First-principles data

oxygen-vacancy–sulfur complex near the interface of an amorphous La$_2$O$_3$ film on amorphous SiO$_2$, 1.8 Å into the amorphous La2O3 from interface 1 by HSE06 (remark: one site in one model; one charge is only metastable; the glass itself may hold the carrier; the defect moves or rebonds away from this site; includes a wider rearrangement of the stack; its depth differs with its charge; a broken-symmetry spin state; this method missed its lab check) → Fermi level above the amorphous La$_2$O$_3$ VBM at which charge states 0 and -2 have equal formation energy 4.84 eV